Relaxed structures from a DFT study of S on O's site in Ga2O3 (C2/m); at a 3-fold site of O

They can include metastable forms, forms that only their symmetry keeps from distorting, and reference structures, such as a clean host or a free molecule. Many lattices were held, and may come from another functional. Learned potentials proposed many of the starting structures, and made any amorphous part.

A supercell with the defect (32 Ga, 47 O and 1 S atoms, charge +2), relaxed in r2SCAN:
80
Lattice="-7.5171 -1.5199 5.6388 -6.1283 7.5996 -0.0022 -4.7395 -7.5996 -5.6432" pbc="T T T"
O -8.825 -2.992 -5.237
Ga -6.962 -6.085 -4.576
Ga -6.929 -3.02 -4.569
O -5.043 -6.116 -4.273
O -11.179 -1.49 -4.261
Ga -4.033 -4.592 -4.017
Ga -10.189 -3.009 -3.951
Ga -10.126 -0.005 -3.95
O -7.333 -4.565 -3.476
O -7.397 -7.576 -3.408
O -7.308 -1.522 -3.413
O -9.664 -6.068 -2.253
O -9.658 -3.038 -2.2
O -3.643 -1.594 -2.179
O -9.607 -0.013 -2.212
O -9.692 3.029 -2.24
Ga -6.822 -4.583 -1.716
Ga -12.967 -0.002 -1.676
Ga -6.812 1.536 -1.695
Ga -12.949 -3.032 -1.645
Ga -6.821 -1.52 -1.649
O -11.966 -4.559 -1.398
O -11.948 -1.508 -1.392
O -5.809 0.018 -1.409
O -11.958 1.509 -1.393
O -5.781 3.047 -1.449
O -5.871 -3.061 -1.34
Ga -9.99 -7.567 -1.064
Ga -10.077 -4.581 -1.09
Ga -10.041 -1.522 -1.075
Ga -10.05 1.529 -1.11
Ga -3.949 -3.097 -1.038
Ga -3.954 -0.125 -0.971
O -8.154 -4.624 -0.405
O -8.145 1.572 -0.398
O -8.163 4.569 -0.362
O -14.286 -3.052 -0.343
O -8.143 -1.526 -0.28
O -14.269 -0.007 -0.341
O -2.081 -0.023 -0.219
O -10.218 0.035 0.239
O -4.126 1.521 0.219
O -10.202 -6.073 0.334
O -10.224 -3.069 0.324
O -16.353 -1.52 0.338
O -10.24 3.05 0.347
O -4.128 -1.554 0.386
Ga -8.315 -3.193 0.863
Ga -8.293 0.158 0.933
Ga -14.476 1.488 1.046
Ga -8.326 3.109 1.031
Ga -14.483 -1.539 1.051
Ga -8.37 6.086 1.123
O -12.571 -1.573 1.344
O -6.399 3.063 1.326
O -12.557 -4.596 1.35
Ga -11.621 -0.035 1.421
O -6.436 0.009 1.375
O -12.551 1.509 1.43
O -6.497 -3.033 1.455
Ga -5.423 1.534 1.627
Ga -11.555 -3.09 1.66
Ga -5.458 -1.521 1.687
Ga -11.549 3.046 1.682
O -8.7 -4.562 2.176
O -14.836 -0.013 2.193
O -8.686 1.606 2.163
O -8.71 4.575 2.229
S -9.243 -1.289 2.529
O -10.633 -0.476 3.051
O -11.068 6.092 3.437
O -11.062 3.029 3.455
Ga -8.231 1.535 3.938
Ga -14.361 3.053 3.952
O -7.154 0.076 4.329
O -13.306 4.537 4.287
Ga -8.053 -1.491 4.424
Ga -11.393 4.586 4.589
Ga -11.485 1.669 4.756
O -9.59 1.467 5.231

A supercell with the defect (32 Ga, 47 O and 1 S atoms, charge +2), relaxed in HSE06:
80
Lattice="-7.5171 -1.5199 5.6388 -6.1283 7.5996 -0.0022 -4.7395 -7.5996 -5.6432" pbc="T T T"
O -8.822 -2.993 -5.224
Ga -6.959 -6.084 -4.571
Ga -6.922 -3.016 -4.563
O -5.037 -6.113 -4.279
O -11.174 -1.491 -4.265
Ga -10.195 -3.009 -3.952
Ga -10.133 -0.005 -3.957
O -7.304 -4.563 -3.473
O -7.372 -7.573 -3.401
O -7.283 -1.521 -3.409
O -9.693 -6.068 -2.255
O -9.688 -3.038 -2.201
O -3.657 -1.594 -2.176
O -9.632 -0.015 -2.22
O -9.718 3.025 -2.243
Ga -6.812 -4.582 -1.712
Ga -12.963 -0.001 -1.669
Ga -6.8 1.537 -1.691
Ga -12.945 -3.033 -1.64
Ga -6.812 -1.52 -1.646
O -11.976 -4.561 -1.391
O -11.955 -1.509 -1.386
O -5.808 0.017 -1.402
O -11.962 1.508 -1.39
O -5.781 3.048 -1.443
O -5.872 -3.06 -1.337
Ga -9.998 -7.566 -1.066
Ga -10.086 -4.582 -1.091
Ga -10.045 -1.522 -1.08
Ga -10.053 1.525 -1.118
Ga -3.946 -3.101 -1.041
Ga -3.956 -0.132 -0.961
O -8.156 -4.624 -0.418
O -14.291 -3.051 -0.352
O -8.145 1.566 -0.411
O -8.163 4.563 -0.373
O -8.143 -1.53 -0.29
O -14.276 -0.006 -0.35
O -2.083 -0.021 -0.218
O -10.216 0.034 0.238
O -4.127 1.523 0.23
O -10.2 -6.073 0.344
O -10.219 -3.071 0.334
O -16.349 -1.522 0.348
O -4.125 -1.55 0.399
O -10.237 3.053 0.357
Ga -8.311 -3.203 0.851
Ga -8.29 0.163 0.925
Ga -14.474 1.483 1.049
Ga -8.324 3.113 1.033
Ga -14.479 -1.54 1.055
Ga -8.366 6.09 1.131
O -12.55 -4.59 1.349
O -12.564 -1.571 1.336
O -6.395 3.064 1.323
O -6.494 -3.034 1.447
Ga -11.618 -0.037 1.411
O -6.435 0.007 1.371
O -12.54 1.503 1.42
Ga -11.558 -6.108 1.617
Ga -5.434 1.533 1.625
Ga -11.554 -3.084 1.663
Ga -5.467 -1.523 1.684
Ga -11.555 3.043 1.68
O -8.67 -4.565 2.176
O -14.808 -0.015 2.197
O -8.662 1.607 2.161
O -8.683 4.579 2.231
S -9.249 -1.279 2.528
O -10.632 -0.487 3.034
O -11.094 6.095 3.434
O -11.091 3.035 3.455
Ga -8.23 1.531 3.938
Ga -14.353 3.055 3.953
O -7.165 0.071 4.336
O -13.315 4.544 4.297
Ga -8.062 -1.49 4.424
Ga -11.397 4.592 4.586
Ga -11.489 1.681 4.769
O -9.596 1.467 5.219

A supercell with the defect (32 Ga, 47 O and 1 S atoms, charge +2), relaxed in PBEsol:
80
Lattice="-7.5171 -1.5199 5.6388 -6.1283 7.5996 -0.0022 -4.7395 -7.5996 -5.6432" pbc="T T T"
O -8.825 -2.99 -5.236
Ga -6.961 -6.085 -4.57
Ga -6.924 -3.021 -4.566
O -5.04 -6.113 -4.272
O -11.177 -1.491 -4.263
Ga -4.034 -4.589 -4.016
Ga -10.129 -0.005 -3.953
Ga -10.189 -3.009 -3.949
O -7.337 -4.564 -3.474
O -7.402 -7.576 -3.404
O -7.315 -1.523 -3.413
O -9.659 -6.068 -2.253
O -9.653 -3.038 -2.2
O -3.631 -1.592 -2.178
O -9.6 -0.014 -2.216
O -9.686 3.029 -2.24
Ga -6.819 -4.582 -1.715
Ga -6.819 -1.52 -1.651
Ga -12.967 -0.001 -1.673
Ga -6.809 1.536 -1.693
Ga -12.949 -3.033 -1.647
O -11.971 -4.561 -1.399
O -11.951 -1.51 -1.394
O -5.81 0.016 -1.409
O -11.96 1.509 -1.391
O -5.784 3.049 -1.449
O -5.87 -3.06 -1.34
Ga -9.993 -7.568 -1.067
Ga -10.081 -4.581 -1.093
Ga -10.043 -1.522 -1.08
Ga -10.05 1.527 -1.116
Ga -3.947 -3.097 -1.04
Ga -3.955 -0.123 -0.972
O -8.154 -4.625 -0.406
O -8.145 1.57 -0.397
O -8.162 4.57 -0.361
O -14.286 -3.052 -0.343
O -8.141 -1.527 -0.279
O -14.27 -0.007 -0.338
O -2.08 -0.02 -0.216
O -10.219 0.031 0.236
O -4.128 1.521 0.22
O -10.203 -6.073 0.334
O -10.224 -3.069 0.321
O -16.354 -1.52 0.336
O -10.24 3.048 0.347
O -4.127 -1.553 0.385
Ga -8.312 -3.194 0.86
Ga -8.292 0.154 0.938
Ga -8.324 3.108 1.034
Ga -14.483 -1.54 1.057
Ga -14.476 1.486 1.051
Ga -8.369 6.086 1.129
O -12.57 -1.572 1.344
O -6.397 3.063 1.327
O -12.552 -4.592 1.352
Ga -11.621 -0.035 1.42
O -6.433 0.008 1.376
O -12.549 1.508 1.433
O -6.493 -3.035 1.455
Ga -5.426 1.533 1.63
Ga -11.55 -3.085 1.662
Ga -5.458 -1.522 1.687
Ga -11.548 3.043 1.683
O -8.706 -4.56 2.177
O -14.842 -0.013 2.196
O -8.693 1.603 2.163
O -8.717 4.574 2.229
S -9.252 -1.299 2.521
O -10.633 -0.471 3.052
O -11.06 6.093 3.435
O -11.056 3.029 3.455
Ga -8.235 1.532 3.937
Ga -14.361 3.055 3.951
O -7.158 0.074 4.325
O -13.307 4.539 4.283
Ga -8.057 -1.491 4.419
Ga -11.393 4.587 4.585
Ga -11.488 1.672 4.758
O -9.591 1.468 5.233

A supercell with the defect (32 Ga, 47 O and 1 S atoms, charge +2), relaxed in RPBE:
80
Lattice="-7.5171 -1.5199 5.6388 -6.1283 7.5996 -0.0022 -4.7395 -7.5996 -5.6432" pbc="T T T"
O -8.835 -2.995 -5.257
Ga -6.967 -6.088 -4.567
Ga -6.936 -3.028 -4.565
O -5.044 -6.117 -4.265
O -11.18 -1.492 -4.252
Ga -4.027 -4.592 -4.013
Ga -10.177 -3.009 -3.946
Ga -10.118 -0.007 -3.941
O -7.39 -4.569 -3.471
O -7.447 -7.578 -3.405
O -7.366 -1.528 -3.411
O -9.605 -6.066 -2.257
O -9.599 -3.036 -2.204
O -3.596 -1.593 -2.185
O -9.552 -0.013 -2.211
O -9.638 3.031 -2.245
Ga -6.831 -4.583 -1.72
Ga -12.953 -3.033 -1.651
Ga -6.837 -1.522 -1.655
Ga -12.972 -0.002 -1.682
Ga -6.819 1.535 -1.698
O -5.78 3.047 -1.469
O -11.959 -4.559 -1.414
O -5.871 -3.06 -1.351
O -11.943 -1.51 -1.409
O -5.814 0.013 -1.425
O -11.953 1.509 -1.409
Ga -9.977 -7.57 -1.075
Ga -10.067 -4.58 -1.1
Ga -10.036 -1.522 -1.078
Ga -10.041 1.531 -1.117
Ga -3.946 -3.096 -1.045
Ga -3.956 -0.122 -0.983
O -8.143 -4.624 -0.388
O -8.135 1.575 -0.381
O -14.273 -3.054 -0.332
O -8.134 -1.522 -0.258
O -14.255 -0.009 -0.325
O -8.154 4.574 -0.347
O -2.071 -0.026 -0.217
O -10.231 0.033 0.238
O -4.134 1.516 0.203
O -10.212 -6.071 0.322
O -10.235 -3.062 0.313
O -16.368 -1.52 0.322
O -10.25 3.044 0.333
O -4.141 -1.559 0.373
Ga -8.322 -3.183 0.882
Ga -8.296 0.152 0.954
Ga -8.329 3.105 1.041
Ga -14.494 -1.54 1.063
Ga -14.488 1.493 1.059
Ga -8.377 6.081 1.131
O -6.4 3.062 1.34
O -12.562 -4.597 1.363
O -12.58 -1.572 1.365
Ga -11.63 -0.028 1.428
O -6.434 0.013 1.393
O -12.564 1.516 1.45
O -6.501 -3.034 1.478
Ga -5.409 1.536 1.633
Ga -11.55 -3.089 1.663
Ga -5.455 -1.521 1.693
Ga -11.54 3.046 1.682
O -8.766 -4.552 2.187
O -14.896 -0.011 2.2
O -8.743 1.605 2.171
O -8.766 4.571 2.234
S -9.255 -1.297 2.531
O -10.628 -0.439 3.076
O -11.001 3.016 3.444
O -11.008 6.087 3.43
Ga -8.237 1.534 3.933
Ga -14.372 3.053 3.95
O -7.143 0.076 4.297
O -13.295 4.532 4.26
Ga -8.04 -1.494 4.425
Ga -11.38 4.577 4.576
Ga -11.477 1.656 4.732
O -9.577 1.463 5.244
